Formula  System  Theory  Remark  Shortest F_ads–Zr_surf bond distance [angstrom]  Shortest Ti_ads–O_surf bond distance [angstrom]  Length of the shortest O-H···F H-bond, measured from the surface H atom to the acceptor [angstrom]  Maximum adsorption-induced Ti–F bond length change [angstrom]
TiF4 on hydroxylated monoclinic ZrO2(-111) with 4.5 bridging OH per nm²  adsorbed as the whole molecule, 0.75 per square nanometre  r2SCAN+rVV10  a bond of the surface opens  2.18  1.99  1.72  0.190